Within rev-vdW-DF2//r2SCAN+rVV10, bis(ethylcyclopentadienyl)ruthenium adsorbed on a full inhibitor layer of diethyl sulfide (bound by Et2S → C4H9S* + ½ H2; 2.7 per nm²) on bare Cu(111) (1.48 nm² cell) (remark: not checked against measurements) is found to have an adsorption energy for molecular (undissociated) adsorption, negative if favorable of -0.60 eV.

Within transition-state theory on optB88-vdW//r2SCAN+rVV10, the reaction HfCp(NMe2)3 → C11H22HfN3* + H* (by C-H scission; HfCp(NMe2)3 = (cyclopentadienyl)tris(dimethylamido)hafnium) at a full inhibitor layer of 1-hexyne (bound by BuCCH → C6H9* + ½ H2; 6.3 per nm²) on clean Ru(0001) surface (supercell area 1.57 nm², p$_{gas}$ = 10 Pa) (remark: not checked against measurements; from a constrained structure, not a true saddle; with estimated vibrations) is found to have an Arrhenius activation energy of the reaction from the adsorbed state at 250 °C of 8.50 eV, a log10(k/s⁻¹) from the adsorbed state at 250 °C of -73.5 and a log10 of the reactive sticking probability at 250 °C of -85.9.

Within ωB97M-V/SMD//B3LYP-D4, the third transition state in the aqueous cleavage of the Si-N bond of Si(NH2)3-NHSiF3 (a cluster model of silicon nitride) by acid hydrolysis with H3O⁺ (3 further explicit waters, etchant at 1 mol/L, associative path; at this point: Si-O forms) is found to have a Wiberg index of the scissile Si–N bond to the leaving group of 0.68, a charge of the central Si in Knizia's intrinsic atomic orbital scheme of 1.76 e, an intrinsic atomic orbital (IAO) charge of the departing nitrogen of -1.23 e and a Wiberg bond index of the forming Si–O bond of 0.08.

gaseous CBr (name: bromomethylidyne radical) was studied in PBE0-D3(BJ)//ωB97X-D3(BJ), where its adiabatic ionization energy equals 8.92 eV.

V_Se in free-standing monolayer 2H-MoSe$_{2}$ was studied in dielectric-dependent range-separated hybrid r2SCAN, where its stable charge state at midgap Fermi level equals 0.00 e, its highest accessible stable charge state q equals 0.00 e and its lowest thermodynamically stable charge state equals -1 e.

the reaction HBr* + O* → OH* + Br* on Si-terminated Mo5Si3(110) was studied in r2SCAN+rVV10//rev-vdW-DF2 (remark: the same calculation in rev-vdW-DF2 missed its lab check), where its reaction barrier referenced to the separately adsorbed reactants equals 0.05 eV.

an extra Ni atom in hydrogenated amorphous silicon carbonitride (SiCN:H) with 39% H (charge -1, Fermi level at mid-gap, mean over cells' lowest sites) was studied in HSE06 on r2SCAN geometries (remark: not checked against measurements; the glass is a bond-switching model), where its incorporation energy relative to an isolated Ni atom equals -1.42 eV.

defect complex of an oxygen vacancy and an added fluorine atom near the a-HfO$_{2}$/a-InGaZnO$_{4}$ heterointerface (a-InGaZnO$_{4}$ side of interface 1, d = 0.8 Å) was studied in HISS (remark: one site in one model; a nearby site is lower; a lower state of another sort isn't counted; includes a wider rearrangement of the stack; a lower structure may be missing; not checked against measurements), where its ΔE$_{pass}$ relative to F$_{2}$ molecules, E$_{F}$ at mid-gap of a-InGaZnO$_{4}$ (negative = exothermic) equals -1.81 eV and its reaction energy of passivation by HF with release of 1/2 H$_{2}$, Fermi level at midgap of amorphous InGaZnO$_{4}$ (negative = exothermic) equals 1.23 eV.